Q: What does HSE06 give for Pt5ZnAs [P4/mmm] (r2SCAN structure)?
A: The ballistic conductance per area (across the (001) plane) is 0.445 ×10¹⁵ S/m², the ballistic conductance per area (across the (100) plane) is 0.480 ×10¹⁵ S/m², the ballistic conductance per area (across the (110) plane) is 0.496 ×10¹⁵ S/m², the ballistic conductance per area (across the (101) plane) is 0.482 ×10¹⁵ S/m² and the ballistic conductance per area (across the (111) plane) is 0.496 ×10¹⁵ S/m².

Q: What does rev-vdW-DF2 give for an ordered monolayer of the thiol C6H6S (R-SH → RS* + ½ H2, R = phenyl) on bare (100) surface of TiN (4.48 molecules per nm², 2 per cell) (remark: this kind of calculation missed its lab check; such tilts were far too large)?
A: The mean tilt of the tails from the surface normal is 44.5 degrees.

Q: What does rev-vdW-DF2 give for MoOF2* → MoOF* + F* on Mo(111) (remark: this method missed its lab check)?
A: The activation barrier from the adsorbed reactant is 0.23 eV.

Task: estimate the r²SCAN+rVV10 result for t-KNbO3(001) (space group P4mm) between TiN(001) electrodes in short circuit (17 cation planes thick, ending in NbO2, rock-salt TiN strained to fit the film, abrupt single-domain model) (remark: this method missed its lab check; the electrode is strained by up to 6.0%; sensitive to the k-mesh; carriers spilled into the film in r2SCAN+rVV10, so barriers and fields reflect a pinned band edge, not the interface; includes any change in the interface's bonding).
Answer: change in the electron barrier on polarization switching (pointing away from the electrode minus toward it) 0.03 eV, change in the electron barrier on polarization switching (pointing away from the electrode minus toward it, scaled to a thick film) 0.03 eV and effective screening length 0.004 Å

Q: What does r²SCAN+rVV10//rev-vdW-DF2 give for IrH(PF3)4 on Ir(111) with 5.0 preadsorbed P atoms per nm² (1.61 nm² cell) (remark: the same calculation in rev-vdW-DF2 missed its lab check on clean surfaces)?
A: The adsorption energy (negative if bound) is -0.78 eV.

Task: estimate the HSE06 on r²SCAN geometries result for an O atom (bonded to 2 Ga and 1 Zn; 3.50 Å from the defect) at an O vacancy holding one H (charge +1; as H on metal; the missing O was bonded to 2 In, 1 Ga and 1 Zn; nearest metals Ga at 1.7 Å, In at 2.4 Å, Zn at 2.6 Å, In at 2.8 Å and Zn at 3.2 Å) in am-InGaZnO4 (remark: such values missed their lab check; a learned potential made the glass).
Answer: quadrupole coupling C_Q of ¹⁷O 5.41 MHz

Q: What does rev-vdW-DF2 give for one P-for-Al substitution 4.0 Å deep in Al3Ta(110) with Al termination (remark: this method missed its lab check on pure metals)?
A: The substitution energy (P taken from gaseous PH3 minus 3/2 H2, Al returned to solid Al) is 0.11 eV.

Q: What does vdW-DF2 give for atomic H adsorbed on bare WC(0001), ending in W (coverage 1.14 per nm²) (remark: the same calculation in r2SCAN+rVV10 missed its lab check)?
A: The adsorption energy (negative if bound) is -3.25 eV and the adsorption energy (against half a free H2 molecule) is -0.80 eV.

Q: What does CCSD(T)//ωB97X-D3(BJ) give for dissociative electron ionisation of isolated RuO2(OH)2 (products: RuO2(OH), OH⁺, 2 e⁻) (remark: not checked against measurements; some of this molecule's thresholds have a large triples correction)?
A: The thermochemical threshold energy at 0 K is 15.76 eV.

Task: estimate the HSE06 (partly with r²SCAN force constants) + T-matrix and Boltzmann transport result for Rh on C's site in 4H-SiC [P63mc] (4H polytype, quasi-cubic (k) C site, charge +1, no free-carrier scattering, averaged over directions) (remark: the same calculation in r2SCAN missed its lab check on dopants that give free carriers; the defect's scattering is probably a little low; from a small supercell, whose images affect the defect strongly).
Answer: lattice thermal conductivity at 300 K (1e17 defects/cm³) 465 W/(m K), lattice thermal conductivity at 300 K (1e18 defects/cm³) 430 W/(m K), lattice thermal conductivity at 300 K (1e19 defects/cm³) 317 W/(m K) and lattice thermal conductivity at 300 K (1e20 defects/cm³) 144 W/(m K)

Task: estimate the ωB97M-V/SMD//B3LYP-D4 result for the fifth transition state in the aqueous oxidation of the Ge-Te bond of GeH2(OH)-TeGeH3 (a cluster model of GeTe) by H2O2 (3 further explicit waters, etchant at 1 mol/L, multistep oxidation; at this point: Ge-O forms, Ge-Te breaks and Te-O breaks).
Answer: Ge-Te Wiberg bond order (bond to the leaving group) 0.74, intrinsic atomic orbital charge on the central Ge 0.86 e, intrinsic atomic orbital charge on the leaving Te 0.81 e and Ge-O Wiberg bond order (forming bond) 0.35

Task: estimate the r²SCAN-D4//ωB97X-D3(BJ) result for gaseous Hf(OiPr)4 (name: tetraisopropoxohafnium) (remark: not checked against measurements; the ion is at best metastable).
Answer: adiabatic electron affinity -0.56 eV and anion vertical detachment energy 1.59 eV

Q: What does PBE0-D3(BJ)//ωB97X-D3(BJ) give for the gas-phase ion-pair formation e⁻ + ZnEt2(NH3) → ZnEt(NH3)⁺ + C2H5⁻ + e⁻ (remark: not checked against measurements)?
A: The thermochemical threshold energy at 0 K is 8.07 eV.

Task: estimate the HSE06 result for Ge on Se's site in 2H-WSe2 [P63/mmc].
Answer: zero phonon line (electron capture at charge 0) 1.03 eV, relaxation energy (electron capture at charge 0) 0.33 eV, mean phonon energy (electron capture at charge 0) 22 meV, lower bound on the Huang Rhys factor (electron capture at charge 0) 14.7, classical barrier to nonradiative capture (electron capture at charge 0) 0.38 eV and emission peak if radiative (electron capture at charge 0) 0.70 eV

Task: estimate the rev-vdW-DF2 result for Pt_4 supported on CH3-passivated Si(111), every top-layer Si atom capped by a single CH3 (lowest form found, unreacted with the surface) (remark: the same calculation in r2SCAN+rVV10 missed its lab check; rests on an intact structure that is metastable against reacting with the surface).
Answer: energy per atom relative to the bulk metal 2.72 eV and energy to split into adsorbed clusters of 2 and 2 atoms 3.25 eV

Q: What does ωB97M-V/SMD//B3LYP-D4 with no outer waters give for [Cr(C2H4NO2)(H2O)4]2+ in water (octahedral, quartet, ligand bound by 1 amine N and 1 carboxyl O; ligand, in any protonation state: glycinate)?
A: The Wiberg bond order from Cr to the ligand's carboxyl O is 0.51, the Wiberg bond order from Cr to the ligand's amine N is 0.43, the lowest Wiberg bond order from Cr to water is 0.30 and the highest Wiberg bond order from Cr to water is 0.34.

Task: estimate the r²SCAN on HSE06 geometries result for an O vacancy defect next to Al on the Si site (VO–AlSi) in alpha-quartz silica [P3221, trigonal] (charge 0, spin 1/2, about C1 symmetry, nucleus: O with 2 Si at 1.61 to 1.63 Å, 1.61 Å from the atom with the most spin) (remark: this charge is never the stable one).
Answer: quadrupole coupling eQVzz/h of ¹⁷O -5.51 MHz and net spin on the atom (in its Voronoi cell) 0.042 electrons

Task: estimate the rev-vdW-DF2//r²SCAN+rVV10 result for the reaction N-H* + IiPr → N* and (IiPr·H)* (IiPr = 1,3-diisopropylimidazol-2-ylidene) on amorphous Si3N4 film surface with NH2 and NH site densities of 4.3 and 4.3 nm⁻², respectively (2.33 nm² cell) (remark: r2SCAN+rVV10 missed its lab check on barriers; its edge-sharing tetrahedra may be unusually reactive; one patch of a glass that a learned potential made; the slab has a lower form).
Answer: activation barrier (from the adsorbed state) 0.48 eV and transition-state energy (relative to the separated reactants) -0.56 eV

Q: What does rev-vdW-DF2//r²SCAN+rVV10 give for the removal of one surface atom as AlF3(g) on initially bare AlN(10-10), after replacing 3.2 N per nm² by 3 F each (0.93 nm² cell) (remark: not checked against measurements; an upper bound)?
A: The removal energy (at the easiest site found, with any ligands taken from the surface) is 6.07 eV.

Q: What does HSE06 ΔSCF give for a Si atom (bonded to 3 C at 1.89 to 1.91 Å; 0.0 Å from the defect's centre; 0.7 Å into the 4H-SiC from the interface at the Si face (0001) of 4H-SiC) at a Si dangling bond (backed by three C) (charge 0; spin moment 1 μB; 0.7 Å into the 4H-SiC from the interface at the Si face (0001) of 4H-SiC) in a stack of SiO2 on 4H-SiC(0001) and (000-1) (model 3) (remark: atoms' shifts narrowly missed their lab check; one small model of the interface; the mean of any spin-split line; the frozen core made Si's shifts 12% too large in test molecules)?
A: The core-level Si 2p binding-energy shift (relative to the same atom without the defect) is -0.13 eV.

Task: estimate the HSE06 at r²SCAN's lattice result for H at an interstitial site next to Si on the Hf site (H_{i}–Si_{Hf}) in ordered Hf0.5Zr0.5O2 [Pc, monoclinic] (polar orthorhombic phase, Hf and Zr in alternate (001) planes, charge -1, C1 symmetry, local vibrational mode: the highest of 6, mainly a stretch of Si-H).
Answer: harmonic wavenumber 2719 cm-1

Task: estimate the r²SCAN on r²SCAN+rVV10 geometries result for an unsupported (111) nanosheet comprising 8 cationic layers of m-HfO2 (P21/c) (with 4 H2O taken up on each face per 49 Å² cell) (remark: not checked against measurements).
Answer: energy relative to the bulk monoclinic (P21/c) phase and free H2O at 0 K -36.4 meV per cation

Q: What does r2SCAN give for Pd solute atom at an Ru lattice site near the I1 SF on (0001) of ruthenium (Ru) [P63/mmc, hexagonal] (remark: not checked against measurements; the reference site may not be converged)?
A: The segregation energy (on the site nearest the fault plane, negative if bound) is -0.293 eV.

Task: estimate the ωB97M-V/SMD//B3LYP-D4 with no outer waters and a literature proton hydration energy result for the reaction [Bi(OH)3] + H2O ⇌ [Bi(OH)4]⁻ + H⁺ in aqueous solution (remark: this method missed its lab check; the method's mean absolute error on like measurements is 4.1 log units).
Answer: pKa at 25 °C 16.0 and standard Gibbs energy of reaction at 25 °C 91.2 kJ/mol

Task: estimate the HSE06 result for an Al-on-As antisite defect (AlAs) in zinc-blende aluminum arsenide (in its lowest form at each charge) (remark: not checked against measurements).
Answer: relaxation volume (charge -1, Fermi level at the valence band top) 10.6 Å³, relaxation volume (charge -1, Fermi level at the conduction band bottom) 14.1 Å³, slope of the formation energy with tensile biaxial strain in the (001) plane (charge -1, Fermi level at the valence band top, minimum over orientations) -70 meV/%, slope of the formation energy with tensile biaxial strain in the (001) plane (charge -1, Fermi level at the valence band top, maximum over orientations) -18 meV/%, slope of the formation energy with tensile strain under uniaxial stress along [110] (charge -1, Fermi level at the valence band top, minimum over orientations) -48 meV/% and slope of the formation energy with tensile strain under uniaxial stress along [110] (charge -1, Fermi level at the valence band top, maximum over orientations) 31 meV/%

Task: estimate the TASK result for a near-interfacial (V_O + N) defect in the a-Al2O3/bixbyite In2O3(001) heterostructure (0.0 Å into the bixbyite In2O3 from interface 1) (remark: one site in one model; includes a wider rearrangement of the stack; the same calculation in HSE06 missed its lab check).
Answer: transition level above valence band of bixbyite In2O3 (+3/+2) 0.93 eV, transition level above valence band of bixbyite In2O3 (+3/0) 0.73 eV and transition level above valence band of bixbyite In2O3 (+2/0) 0.64 eV

Task: estimate the rev-vdW-DF2 result for CH4 adsorbed on Si-terminated ZrSi2(021) (axes c < a < b) (remark: this method missed its lab check on binding energies).
Answer: harmonic free energy of adsorption at 10 Pa (200 °C) 0.66 eV, harmonic free energy of adsorption at 10 Pa (300 °C) 0.80 eV and harmonic free energy of adsorption at 10 Pa (400 °C) 0.95 eV

Task: estimate the scalar-relativistic CCSD(T) result for the O + Au system (two neutral atoms in free space) (lowest electronic state found, relative to the separate atoms) (remark: not checked against measurements).
Answer: interaction energy (0.2 Å apart) 9863.8 eV, interaction energy (0.25 Å apart) 6106.2 eV, interaction energy (0.3 Å apart) 3951.8 eV, interaction energy (0.35 Å apart) 2644.6 eV, interaction energy (0.4 Å apart) 1839.6 eV and interaction energy (0.45 Å apart) 1319.9 eV

Task: estimate the scalar-relativistic CCSD(T) result for an isolated pair of neutral V and Ga atoms (lowest electronic state found, relative to the separate atoms) (remark: not checked against measurements).
Answer: interaction energy (0.25 Å apart) 7735.0 eV, interaction energy (0.3 Å apart) 5010.1 eV, interaction energy (0.35 Å apart) 3432.5 eV, interaction energy (0.4 Å apart) 2447.3 eV, interaction energy (0.45 Å apart) 1701.4 eV and interaction energy (0.5 Å apart) 1200.4 eV

Task: estimate the ωB97M-V//ωB97X-D3(BJ) result for the gas-phase dissociation GeCl2Br → GeClBr + Cl (remark: not checked against measurements).
Answer: bond dissociation energy at 0 K 1.95 eV

Q: What does r2SCAN give for bulk InP (F-43m) in which 3.12% of the phosphorus sites are occupied by selenium (impurity density 6.1×10²⁰ cm⁻³) (periodic array of neutral dopants, at the undoped r2SCAN+rVV10 lattice, no spin-orbit coupling) (remark: the same calculation in HSE06 missed its lab check; the sampled k-points may miss some valleys)?
A: The rise of the absorption edge (undoped host with as many electrons in jellium) is 0.985 eV, the optical effective mass (undoped host with as many electrons in jellium) is 0.270 m_e and the unscreened plasma energy (undoped host with as many electrons in jellium) is 1.77 eV.

Q: What does B2GP-PLYP-D3(BJ)//ωB97X-D3(BJ) give for the dipolar dissociation (DD) channel e⁻ + SeHF → H⁻ + [SeF]⁺ + e⁻ (gas phase) (remark: not checked against measurements)?
A: The thermochemical threshold energy at 0 K is 12.20 eV.